Compound  Space group  Case  Functional  Remark  Result
CuPt-ordered GaAlAs2  R3m  (11-20) surface, 6.1 Å film  HSE06@PBE  -  theoretical energy gap 0.93 eV
SnCdSeTe  R3m  (112̄0) surface plane, 8.5 Å thick film  GGA-PBEsol  -  E_surf 0.30 J m-2
Fe2CoNi  P4/mmm  -  GGA-PBE  -  unit-cell parameter a 2.915 Å; c-axis length 5.462 Å; density ρ 8.207 g/cc; mean nearest-neighbour distance 2.471 Å; minimum nearest-neighbour distance 2.471 Å
lead(II) oxide  P4/nmm  freestanding sheet, 1-layer slab  DFT-LDA  -  cleavage energy Ecl 0.34 J m-2
lonsdaleite germanium  -  (0001) surface plane, H-terminated 13.2 Å slab  vdW-DF-cx  doubtful: the gap is so narrow that the bands may be crossed or inverted  theoretical energy gap 0.07 eV
BaPb₃  R3̄m  (0001) surface plane, 22.9 Å thick film  GGA-PBEsol  -  E_surf 0.44 J m-2
Ge₂SiN₄  I4̄2d  B substitutional on Si (B_Si), 1-in-4 replacement  r²SCAN  -  theoretical largest energy gap near the Fermi level 2.874 eV; theoretical ε(lowest unoccupied) − ε(highest occupied) 0.000 eV
FeSi-type manganese monosilicide  -  (001) surface plane, 9.1 Å thick film  DFT-LDA  -  electronic density of states near the Fermi level (within about 0.2 eV) 0.606 states/eV per atom; spin polarisation of the electronic states near the Fermi level -21.12 %; maximum local spin moment 3.150 μ_B
Ge₃Si₄  R3m  P substitutional on Si (P_Si) (site 3 of 8), dopant: P, 4.17%  PBE0  doubtful  cell spin magnetic moment 0.500 μ_B; maximum local spin moment 0.014 μ_B
CuGaSSe  Cc  (010) surface plane, 11.7 Å thick film  r²SCAN  -  VBM depth below vacuum 5.38 eV
M'-yttrium tantalate  P2/c  Zr substitutional on Ta (Zr_Ta), 1-in-4 replacement  GGA-PBEsol  -  cell spin magnetic moment 0.951 μ_B; maximum local spin moment 0.166 μ_B
HfVS₄  C2/m  freestanding sheet, 1-layer slab  GGA-PBE  -  spin polarisation of the electronic states near the Fermi level 92.28 %; maximum local spin moment 1.065 μ_B